Computed values

Q: What does RPBE//rev-vdW-DF2 give for AlCl2(ads) on RuAl(110) with Al/Ru termination (remark: the same calculation in rev-vdW-DF2 missed its lab check)?
A: The formation energy with Al(s), HCl(g) and H2(g) as reference states is -3.16 eV.

Task: estimate the RPBE//rev-vdW-DF2 result for Al(dmap)(CH3) adsorbed on Al/Cu-terminated θ-CuAl2(101) (dmap: 1-dimethylamino-2-propoxide) (remark: the same calculation in rev-vdW-DF2 missed its lab check).
Answer: formation energy w.r.t. Al(s) + CH4(g) + H2O(g) + NH3(g) + H2(g) 4.72 eV